Calculated properties

r2SCAN on HSE06 geometries gives a Si vacancy paired with a C vacancy in 4H-SiC in P63mc, #186 (4H polytype, charge -3, spin 1/2, on the hexagonal site of C and the quasi-cubic site of Si, about Cs symmetry, nucleus: C with 4 Si at 1.87 to 1.90 Å, 4.82 Å from the atom with the most spin, mean of 2 alike) (remark: in a test radical the isotropic part was over 25% off the all-electron value) an isotropic HFCC for ¹³C of 32.2 MHz and an axial component b of the carbon-13 hyperfine tensor (A∥ = a + 2b) of 3.15 MHz.